ThRuSn (Pnma, no. 62) by r²SCAN => heat of formation -0.6 eV per atom
tetragonal CaSi2 by r²SCAN => ρ 2.60 g/cm^3, E_hull (compound itself excluded from the hull) 24 meV per atom, cohesion energy 4.21 eV per atom, N(E_F) 0.25 per eV per atom [experimental value: density 2.58 g/cm³ (α-ThSi2 type, high-pressure high-temperature synthesised form, X-ray diffraction)]